At the transition-state theory on HSE06-D3(BJ)//r2SCAN+rVV10 level, the reaction O-H* + NbCl5 → O-NbCl4* + HCl (first ligand exchange) on SiO2(101) (α-cristobalite, 4.9 single silanols/nm²) (simulation cell of area 1.63 nm²) (remark: r2SCAN+rVV10 missed its lab check on barriers) shows a log10 of the rate of crossing the barrier in s⁻¹ (from the gas at 1 Torr, per free site, 300 °C) of 4.2, a log10 of the rate of crossing the barrier in s⁻¹ (from the gas at 1 Torr, per free site, 400 °C) of 3.6, a log10 of the rate constant of crossing the barrier in s⁻¹ (from the adsorbed state, 100 °C) of 5.3, a log10 of the rate constant of crossing the barrier in s⁻¹ (from the adsorbed state, 200 °C) of 6.8, a log10 of the rate constant of crossing the barrier in s⁻¹ (from the adsorbed state, 300 °C) of 7.8 and a log10 of the rate constant of crossing the barrier in s⁻¹ (from the adsorbed state, 400 °C) of 8.5.
At the transition-state theory on HSE06-D3(BJ)//r2SCAN+rVV10 level, the etch step (*Si)SiF3 + H2O(g) → *SiH + SiF3(OH)(g) (H2O breaking the last Si-Si back bond) on Si(111) with one H bonded to every outermost Si atom (cell area 1.15 nm²) (remark: r2SCAN+rVV10 missed its lab check on barriers) shows a log10 of the rate of crossing the barrier in s⁻¹ (from the gas at 1 Torr, per free site, 25 °C) of -20.3, a log10 of the rate of crossing the barrier in s⁻¹ (from the gas at 1 Torr, per free site, 250 °C) of -10.6, a log10 of the rate of crossing the barrier in s⁻¹ (from the gas at 1 Torr, per free site, 600 °C) of -5.2 and a log10 of the rate constant of crossing the barrier in s⁻¹ (from the adsorbed state, 25 °C) of -13.5.